Simulation summary

Formula; System; Theory; Remark; Result
adsorbed Cl atom on the Si-terminated CoSi2(111) surface precovered with 5.4 Co atoms/nm²; simulation cell of 1.12 nm² in the surface plane; optB88-vdW//rev-vdW-DF2; the same calculation in rev-vdW-DF2 missed its lab check on clean surfaces; "adsorption energy ΔE_ads (exothermic negative) -3.40 eV; weakening of adsorption relative to the clean surface (positive if weaker) -0.24 eV"
Al(N(CH3)2)3 adsorbed on Al-terminated RuAl(100) precovered with 1.9 dmbd per nm²; 1.61 nm² cell, dmbd: 2,3-dimethylbutadiene; r2SCAN+rVV10//rev-vdW-DF2; the same calculation in rev-vdW-DF2 missed its lab check on clean surfaces; adsorption energy ΔE_ads (exothermic negative) -0.76 eV
AsH3 adsorption on GaN(0001) covered by NH2 on 0.75 and NH3 on 0.25 of the top Ga atoms; coverage 0.95 × 10¹⁴ cm⁻², molecular state; rev-vdW-DF2//r2SCAN+rVV10; "not checked against measurements; the slab has an unscreened polarization field"; adsorbate binding energy Eb (more negative = stronger binding) -0.19 eV
clean (111) surface of gold with adsorbed N,N-dimethyltrimethylsilylamine; coverage 0.86 × 10¹⁴ cm⁻², molecular state; r2SCAN+rVV10; "this method missed its lab check; the real surface's reconstruction is left out"; adsorbate binding energy Eb (more negative = stronger binding) -1.00 eV
W(NtBu)2(NMe2)2 adsorbed on a free monolayer of WSe2; coverage 0.66 × 10¹⁴ cm⁻², molecular state; rev-vdW-DF2//r2SCAN+rVV10; not checked against measurements; adsorbate binding energy Eb (more negative = stronger binding) -0.75 eV
SiMe2(NMe2)2 adsorbed on fluorinated anatase TiO2(101), with 5.2 terminal F and 5.2 bridging F per nm²; coverage 0.86 × 10¹⁴ cm⁻², molecular state; r2SCAN+rVV10; "not checked against measurements; the gap nearly closes, so it's sensitive to the cell and method"; adsorbate binding energy Eb (more negative = stronger binding) -1.05 eV
CuCl adsorbed on Al/Cu-terminated η2-CuAl(001) (axes b < c < a); -; r2SCAN+rVV10//rev-vdW-DF2; the same calculation in rev-vdW-DF2 missed its lab check; "adsorption energy ΔE_ads (exothermic negative) -3.88 eV; formation energy relative to Cu(s), HCl(g) and H2(g) -1.41 eV"
MoI4 adsorbed on Mo(110) precovered with 23.2 B per nm²; 1.12 nm² cell; rev-vdW-DF2; this method missed its lab check on clean surfaces; adsorption energy ΔE_ads (exothermic negative) -4.29 eV
MoF6 adsorption on fluorinated rutile-phase SnO2(110) (4.7 F_t and 4.7 F_br per nm²); coverage 0.78 × 10¹⁴ cm⁻², molecular state; rev-vdW-DF2//r2SCAN+rVV10; "not checked against measurements; depends on the slab's thickness"; adsorbate binding energy Eb (more negative = stronger binding) -0.23 eV
adsorbed Cl atom on the Si-terminated Mo3Si(110) surface precovered with 7.4 Br atoms/nm²; simulation cell of 1.35 nm² in the surface plane; r2SCAN+rVV10//rev-vdW-DF2; the same calculation in rev-vdW-DF2 missed its lab check on clean surfaces; "adsorption energy ΔE_ads (exothermic negative) -2.50 eV; weakening of adsorption relative to the clean surface (positive if weaker) 0.85 eV"
RuCp2 adsorbed on Ge(111), with one H on each top Ge atom; coverage 0.80 × 10¹⁴ cm⁻², molecular state; HSE06-D3//r2SCAN+rVV10; not checked against measurements; adsorbate binding energy Eb (more negative = stronger binding) -0.56 eV
H2* on Al/Rh-terminated RhAl(110) precovered with 13.8 H*/nm²; simulation cell of 1.01 nm² in the surface plane; r2SCAN+rVV10//rev-vdW-DF2; the same calculation in rev-vdW-DF2 missed its lab check on clean surfaces; adsorption energy ΔE_ads (exothermic negative) -0.05 eV
atomic Cl adsorbed on δ-Ni2Si(100) (indexed with b < a < c, Ni termination) pre-dosed to 5.7 SiCl per nm²; simulation cell of 1.05 nm² in the surface plane; RPBE//rev-vdW-DF2; "the same calculation in rev-vdW-DF2 missed its lab check on clean surfaces; the layer rearranges into a higher form than its reference, and a lower one may exist"; "adsorption energy ΔE_ads (exothermic negative) -2.73 eV; weakening of adsorption relative to the clean surface (positive if weaker) 0.35 eV"
Ta(NtBu)(NEt2)3 adsorbed on chlorinated monoclinic HfO2(-111), with 2.3 terminal Cl and 6.9 bridging Cl per nm²; coverage 0.57 × 10¹⁴ cm⁻², molecular state; HSE06-D3//r2SCAN+rVV10; not checked against measurements; adsorbate binding energy Eb (more negative = stronger binding) -1.22 eV
MeCp-precovered Rh(211) (1.7 ligands/nm²) with adsorbed NH3; simulation cell of 1.78 nm² in the surface plane; rev-vdW-DF2; "this method missed its lab check on clean surfaces; the layer has a lower arrangement that the search missed"; adsorption energy ΔE_ads (exothermic negative) -0.97 eV
CH3CH2OH adsorbed on Ru(0001) already carrying 11.8 F adatoms per square nanometre; simulation cell of 1.02 nm² in the surface plane; r2SCAN+rVV10//rev-vdW-DF2; the same calculation in rev-vdW-DF2 missed its lab check on clean surfaces; "adsorption energy ΔE_ads (exothermic negative) -1.65 eV; weakening of adsorption relative to the clean surface (positive if weaker) -0.64 eV"